Calculated properties

Q: What does DFT-r2SCAN give for H interstitial near the amorphous Al$_{2}$O$_{3}$/amorphous SiO$_{2}$ interface (distance to interface 2 = 1.5 Å, in a-SiO$_{2}$, CN(O) = 1 at q = +1, CN(Al) = 1 at q = -1, E$_{F}$ - E$_{VBM}$(a-Al$_{2}$O$_{3}$) = 0, μ referenced to H$_{2}$ molecules) (remark: one site in one model; its depth differs with its charge; not checked against measurements)?
A: The defect formation energy in charge state -1 is 3.28 eV.

Q: What does optB88-vdW//rev-vdW-DF2 give for CHCHCCHCHO on Ru(0001) (remark: the same calculation in rev-vdW-DF2 missed its lab check)?
A: The energy of formation from CH$_{4}$(g), H$_{2}$O(g) and H$_{2}$(g) is 4.33 eV.

Q: What does DD-PBE0 give for interstitial O in amorphous In-Zn oxide (In:Zn = 1:1) (at a site where it rests at charge 0 as a peroxide ion, with O bonded to Zn at 1.98 Å, Zn at 2.10 Å, In at 2.62 Å, and O bonded to Zn at 2.03 Å, In at 2.11 Å, Fermi level at the conduction band minimum, against ½O2) (remark: a learned potential made the glass; not checked against measurements, and a related check on crystals missed; a single hole may be bound too weakly; one site in one model)?
A: The formation energy in charge state -1 is 0.72 eV.

Q: What does DFT-HSE06 give for V_O defect in the interface region of a-HfO$_{2}$ on a-InGa$_{3}$Zn$_{2}$O$_{8}$ (z = 0.7 Å into a-InGa$_{3}$Zn$_{2}$O$_{8}$ (z = 0 at interface 1), bonding neighbors: 1 Ga, 1 Hf, 1 Zn, E$_{F}$ = 0 at the a-InGa$_{3}$Zn$_{2}$O$_{8}$ VBM, O$_{2}$ molecules as chemical potential reference) (remark: one site in one model; not checked against measurements)?
A: The defect formation energy in charge state 0 is 3.24 eV.

Task: estimate the HISS result for interstitial N$_{2}$ in amorphous Ga-Zn-O (Ga:Zn = 1:1) (relative to N$_{2}$ gas with E$_{F}$ at the conduction band minimum, for a void-adjacent site whose q = 0 configuration is molecular N$_{2}$ with neither N metal-bound) (remark: a learned potential made the glass; not checked against measurements; without dispersion; one site in one model).
Answer: formation energy in charge state 0 0.90 eV

Task: estimate the rev-vdW-DF2 result for cyclo[C(CH2CH2)CHCHCHCH] adsorbed on Mo(110) (remark: this method missed its lab check).
Answer: ΔE$_{form}$ (ref. CH$_{4}$(g) and H$_{2}$(g)) 4.65 eV

Task: estimate the optB88-vdW//rev-vdW-DF2 result for Ni(PF$_{3}$)* on Al/Ni-terminated NiAl(110) (remark: the same calculation in rev-vdW-DF2 missed its lab check).
Answer: E$_{form}$ using solid Ni and HF, PH$_{3}$ and H$_{2}$ gases as references -2.04 eV

Q: What does HISS give for O interstitial in amorphous In-Ga-Zn-O (In:Ga:Zn = 10:1:1) (at a site where it rests at charge 0 as a peroxide ion, with O bonded to In at 2.12 Å, Ga at 2.15 Å, and O bonded to In at 2.17 Å, In at 2.18 Å, Fermi level at the conduction band minimum, against ½O2) (remark: a learned potential made the glass; not checked against measurements, and a related check on crystals missed; a single hole may be bound too weakly; one site in one model; a lower form of another sort isn't counted)?
A: The formation energy in charge state -1 is -0.14 eV.

Task: estimate the DD-PBE0 result for a substitutional nitrogen impurity (N_O) in an amorphous oxide of In and Ga in the atomic ratio 1:2 (in place of an O atom that had three Ga neighbors at 1.88, 1.91 and 1.95 Å, Fermi level at the bottom of the conduction band, with 1/2 N$_{2}$ and 1/2 O$_{2}$ as references) (remark: a learned potential made the glass; not checked against measurements, and a related check on crystals missed; a single hole may be bound too weakly; one site in one model).
Answer: formation energy in charge state 0 4.39 eV

Task: estimate the rev-vdW-DF2 result for MoI$_{2}$ adsorbed on the (110) facet of tetragonal-phase MoSi$_{2}$ terminated by molybdenum and silicon (remark: this method missed its lab check).
Answer: formation energy with Mo(s), HI(g) and H$_{2}$(g) as reference states -2.88 eV

Q: What does DFT-HSE06 give for V_O near the SiO$_{2}$/4H-SiC(11-20) interface (3.1 Å into the amorphous SiO2 from interface 1, at a site bonded to 2 Si, Fermi level at the VBM of 4H-SiC, against O2 molecules) (remark: one site in one model; not checked against measurements)?
A: The defect formation energy in charge state 0 is 5.05 eV.

Task: estimate the rev-vdW-DF2 result for adsorbed CH$_{3}$CH(CH$_{3}$)NC(CH$_{3}$)N on Al-terminated θ-CuAl$_{2}$(001) (remark: this method missed its lab check).
Answer: energy of formation from CH$_{4}$(g), NH$_{3}$(g) and H$_{2}$(g) 2.48 eV

Q: What does r2SCAN+rVV10//rev-vdW-DF2 give for SiHOCH(CH$_{2}$N(CH$_{3}$)$_{2}$)(CH$_{3}$) adsorbed on Ni/Si-terminated NiSi(111) (remark: the same calculation in rev-vdW-DF2 missed its lab check; the surface itself rearranges)?
A: The E$_{f}$ vs. CH$_{4}$(g), NH$_{3}$(g), H$_{2}$O(g), SiH$_{4}$(g) and H$_{2}$(g) is 2.56 eV.

Q: What does optB88-vdW//rev-vdW-DF2 give for SiBr$_{2}$N(CH$_{3}$)$_{2}$/Mo$_{3}$Si(110) (Si-terminated) (remark: the same calculation in rev-vdW-DF2 missed its lab check)?
A: The E$_{f}$ vs. CH$_{4}$(g), NH$_{3}$(g), SiH$_{4}$(g), HBr(g) and H$_{2}$(g) is -2.13 eV.

Q: What does RPBE//rev-vdW-DF2 give for SiBr2Cl adsorbed on Si-terminated C49-TiSi2(021) (axes a < c < b) (remark: the same calculation in rev-vdW-DF2 missed its lab check; some starts fell apart, so it may be short-lived)?
A: The energy of formation from HCl(g), SiH$_{4}$(g), HBr(g) and H$_{2}$(g) is -2.09 eV.

Task: estimate the DFT-r2SCAN result for F_O in a-InGaZnO$_{4}$ (O site coordinated by one Zn (1.97 Å), one Ga (2.01 Å) and two In (2.11, 2.54 Å) in the pristine host, Fermi level at CBM, relative to ½F$_{2}$ and ½O$_{2}$) (remark: a learned potential made the glass; not checked against measurements; one site in one model; in a larger cell the conduction band may take its electrons; includes a lasting rearrangement of the glass; a lower form of another sort isn't counted).
Answer: formation energy in charge state -1 0.65 eV

Q: What does DFT-r2SCAN give for V_O defect in the interface region of a-Al$_{2}$O$_{3}$ on a-In$_{3}$GaZn$_{2}$O$_{8}$ (z = 2.8 Å into a-In$_{3}$GaZn$_{2}$O$_{8}$ (z = 0 at interface 2), bonding neighbors: 1 Ga, 1 In, 1 Zn, E$_{F}$ = 0 at the a-In$_{3}$GaZn$_{2}$O$_{8}$ VBM, O$_{2}$ molecules as chemical potential reference) (remark: one site in one model; includes a wider rearrangement of the stack; not checked against measurements)?
A: The defect formation energy in charge state 0 is 3.58 eV.

Q: What does DFT-HSE06 give for self-trapped holes (a peroxide at charge +2) in amorphous In-Ga oxide (In:Ga = 1:5) (on atoms within a few Å of an O site at the top of the valence band, originally bonded to Ga at 1.81 Å, Ga at 1.98 Å, In at 2.07 Å, Fermi level at the conduction band minimum, against the perfect film) (remark: a learned potential made the glass; not checked against measurements, and a related check on crystals missed; a single hole may be bound too weakly; one site in one model)?
A: The formation energy in charge state +1 is 2.39 eV.

Q: What does rev-vdW-DF2 give for CF on Ir(211) (remark: this method missed its lab check)?
A: The energy of formation from CH$_{4}$(g), HF(g) and H$_{2}$(g) is 1.07 eV.

Q: What does rev-vdW-DF2 give for CH$_{2}$C/NbSi$_{2}$(10-12) (Si-terminated) (remark: this method missed its lab check)?
A: The ΔE$_{form}$ (ref. CH$_{4}$(g) and H$_{2}$(g)) is 1.81 eV.

Q: What does HSE06 (relaxed in HSE06) give for a substitutional nitrogen impurity (N_O) in an amorphous oxide of Ga and Zn in the atomic ratio 2:1 (in place of an O atom that had three Ga neighbors at 1.89, 1.93 and 1.96 Å, Fermi level at the bottom of the conduction band, with 1/2 N$_{2}$ and 1/2 O$_{2}$ as references) (remark: a learned potential made the glass; not checked against measurements, and a related check on crystals missed; one site in one model)?
A: The formation energy in charge state 0 is 4.67 eV.

Q: What does DFT-HSE06 give for an O vacancy near the interface of a HfO$_{2}$ and SiO$_{2}$ bilayer on Si(110), HfO$_{2}$ outermost (1.0 Å into the amorphous SiO2 from interface 2, the first interface of SiO2 with HfO2, at a site bonded to 2 Hf + 1 Si, Fermi level at the VBM of Si, against O2 molecules) (remark: one site in one model; includes a wider rearrangement of the stack; not checked against measurements)?
A: The defect formation energy in charge state +2 is 5.36 eV.

Q: What does RPBE//rev-vdW-DF2 give for CH$_{2}$CCHC(CH$_{2}$)O adsorbed on the (010) surface of ScSi with mixed Sc/Si termination (lattice parameters c < a < b) (remark: the same calculation in rev-vdW-DF2 missed its lab check)?
A: The energy of formation from CH$_{4}$(g), H$_{2}$O(g) and H$_{2}$(g) is 5.82 eV.

Task: estimate the RPBE//rev-vdW-DF2 result for SiHCH$_{3}$* on mixed Ru/Si-terminated RuSi(110) (CsCl structure) (remark: the same calculation in rev-vdW-DF2 missed its lab check).
Answer: energy of formation from CH$_{4}$(g), SiH$_{4}$(g) and H$_{2}$(g) -0.04 eV

Task: estimate the optB88-vdW//rev-vdW-DF2 result for Co(C2H4) adsorbed on Co(0001) (remark: the same calculation in rev-vdW-DF2 missed its lab check).
Answer: formation energy with Co(s), CH$_{4}$(g) and H$_{2}$(g) as reference states 2.08 eV

Q: What does DFT-r2SCAN give for interstitial O$_{2}$ in a-InGaZnO with In:Ga:Zn = 2:3:1 (adjacent to a void, where the 0 charge state is a spin-triplet O$_{2}$ molecule with one O coordinated to In at 2.53 Å and the other to no cation, E$_{F}$ at the conduction band edge, with respect to gaseous O$_{2}$) (remark: a learned potential made the glass; not checked against measurements, and a related check on crystals missed; without dispersion; one site in one model)?
A: The formation energy in charge state 0 is 0.59 eV, the formation energy in charge state -1 is -0.08 eV and the formation energy in charge state -2 is -0.58 eV.

Task: estimate the HSE06 (relaxed in HSE06) result for a substitutional nitrogen impurity (N_O) in an amorphous oxide of In and Ga in the atomic ratio 3:1 (O site originally coordinated by Ga (1.95 Å) and three In (2.14, 2.26, 2.45 Å), E$_{F}$ at the CBM, referenced to ½N$_{2}$ and ½O$_{2}$) (remark: a learned potential made the glass; not checked against measurements, and a related check on crystals missed; one site in one model).
Answer: formation energy in charge state +1 5.57 eV, formation energy in charge state 0 5.02 eV and formation energy in charge state -1 4.20 eV

Q: What does RPBE//rev-vdW-DF2 give for SiHCl$_{2}$* on Co/Si-terminated CoSi(100) (remark: the same calculation in rev-vdW-DF2 missed its lab check)?
A: The energy of formation from HCl(g), SiH$_{4}$(g) and H$_{2}$(g) is -2.01 eV.

Task: estimate the rev-vdW-DF2 result for CH$_{3}$CCHCCH$_{3}$* on Al/Rh-terminated RhAl(110) (remark: this method missed its lab check).
Answer: ΔE$_{form}$ (ref. CH$_{4}$(g) and H$_{2}$(g)) 4.71 eV

Q: What does HISS give for O interstitial in an amorphous In-Zn mixed oxide (In:Zn = 5:1 by moles of metal) (where, in charge state 0, a peroxide bond joins an O with 2.11 and 2.17 Å bonds to In and an O with 2.12 and 2.16 Å bonds to In, E$_{F}$ at the conduction band bottom, referenced to half the energy of O$_{2}$) (remark: a learned potential made the glass; not checked against measurements, and a related check on crystals missed; one site in one model)?
A: The formation energy in charge state 0 is 0.55 eV.

Q: What does RPBE//rev-vdW-DF2 give for Mo(N(CH3)2)2(NH) adsorbed on Mo/N-terminated β-Mo2N(001) (remark: the same calculation in rev-vdW-DF2 missed its lab check)?
A: The E$_{form}$ using solid Mo and CH$_{4}$, NH$_{3}$ and H$_{2}$ gases as references is 4.74 eV.

Task: estimate the DFT-r2SCAN result for H interstitial near the amorphous HfO$_{2}$/amorphous SiO$_{2}$ interface (distance to interface 2 = 0.7 Å, in a-SiO$_{2}$, CN(O) = 1 at q = +1, CN(Hf) = 1 at q = -1, E$_{F}$ - E$_{VBM}$(a-HfO$_{2}$) = 0, μ referenced to H$_{2}$ molecules) (remark: one site in one model; its depth differs with its charge; not checked against measurements).
Answer: defect formation energy in charge state +1 -2.32 eV and defect formation energy in charge state -1 3.53 eV